compound	space group	system	theory	remark	result
CoSi	#198	free-standing 1.75 nm thick (100) film, 32 atomic layers, both faces Co/Si-terminated and cut 0.87 Å above the next Co/Si layer, with 5.2 O atoms/nm² adsorbed in an ordered layer on the top face	PBEsol on rescaled r²SCAN geometries	-	highest atom-resolved magnetic moment 0.55 Bohr magnetons; lowest site magnetic moment (largest moment taken as positive) -0.01 Bohr magnetons; signed sum of atomic magnetic moments in the 33-atom cell 0.90 Bohr magnetons
bare Si$_{0.5}$Ge$_{0.5}$(100) in the p(2×2) buckled-dimer reconstruction	-	Cl atom (bonded to Si of the surface) of reacted TiCl4 (split into Cl3Ti (on Ge and Si) and Cl (on Si)), coverage 0.82 per nm²	PBEsol ΔSCF on r²SCAN+rVV10 geometries	not checked against measurements; one random arrangement of the alloy; other products may be lower	Cl 2p3/2 core-electron binding energy shift (ΔCEBE) relative to Cl bound to Ti in an isolated TiCl$_{4}$ molecule -2.44 eV
RhSi	#62	dissolved Re, rich limits set by the pure elements or spontaneous vacancies, ignoring other compounds	optB86b-vdW on r²SCAN geometries	the same calculation in r2SCAN missed its lab check	activation energy for Rh-vacancy-mediated diffusion at equilibrium under Rh-rich conditions, referenced to the most stable site 5.39 eV; activation energy for Rh-vacancy-mediated diffusion at equilibrium under Si-rich conditions, referenced to the most stable site 3.82 eV
H-covered 3C-SiC(001) 2×1 surface	-	reaction NH2(g) + H* → NH3(g) (abstraction by a radical) at a surface Si atom, 1.52 nm² cell	rev-vdW-DF2//r²SCAN+rVV10	r2SCAN+rVV10 missed its lab check on barriers; a higher saddle may lie on the way	E$_{TS}$ − E(separated reactants) -0.19 eV; E$_{b}$,rev referenced to the adsorbed products 1.15 eV